formula & space group & case & method & remark & result & experiment \\
\hline
Ga8Hf & I4/mmm, no. 139 & - & PET-OMAD-S (machine-learned potential) & without LO-TO splitting & top optical phonon 157 cm⁻¹ & - \\
GaScO3 & C2/m, no. 12 & - & PBE & doubtful & hole mass (harmonic mean over directions) 1.465 m_e & - \\
aluminum vanadate (AlVO4) & P-421m, no. 113 & at 4 gigapascals & PBEsol & - & change in volume -2.318 % & - \\
perovskite rubidium manganese fluoride & Pm-3m, no. 221 & under biaxial strain of +0.8% in the (001) plane & r2SCAN & - & density 4.300 g/cm³; mean distance to the nearest neighbour 2.291 Å; shortest distance from Rb to its first shell of neighbours 2.991 Å; longest distance from Rb to its first shell of neighbours 3.012 Å; strain normal to the (001) plane -0.559 % & unstrained RbMnF3 (cubic perovskite, Pm-3m): density = 4.317 g/cm³ (300 K, X-ray density) \\
silver bismuth sulfide (AgBiS2) & R-3m, no. 166 & - & PBE+D3(BJ) & - & lowest optical phonon at the zone centre (negative if imaginary) 73.40 cm⁻¹ & - \\
La4MnOS6 & P63mc & - & PBE & not the ground state & largest spin moment on one atom 4.049 μB & - \\
VTiO4 & Cm, no. 8 & - & r2SCAN & - & net moment 0.17 μB per atom & - \\
AgInSb2 & C2/m & - & PBE & - & calculated band gap 0.00 eV & - \\
Eu3CeO4 & Amm2 & at 15 GPa & PBE & - & lattice constant a 3.698 Å; lattice constant b 7.379 Å; lattice constant c 10.44 Å; density 7.698 g/cm³; mean distance to the nearest neighbour 2.235 Å; mean distance from the Eu site to its 4 nearest neighbours 2.273 Å & - \\
VZrSe2Te2 & - & two-dimensional (2D) nanosheet & PBEsol & doubtful & work function 4.85 eV & - \\
VIn2CS & P-6m2, no. 187 & - & r2SCAN & doubtful: it includes the strain energy of another functional's geometry & energy of formation 0.09 eV per atom & - \\
B2 RuAl & Pm-3m & -2.4% biaxial strain in the (001) plane & PBEsol & without LO-TO splitting & top optical phonon 345 cm⁻¹ & - \\